formula	case	functional	remark	energy of formation [eV]
rock-salt magnesium monoxide	neutral O vacancy, in the magnesium-rich limit, using a cell of 54 atoms	LDA	doubtful: it includes the strain energy of another functional's geometry	1.21